| compound | method | remark | barrier to pass through the sheet from its deepest site [eV] |
|---|---|---|---|
| one palladium atom on free-standing monolayer 1H-TaS2 with one tantalum vacancy | RPBE on rev-vdW-DF2 geometries | not checked against measurements; leaving the opening costs more | 2.26 |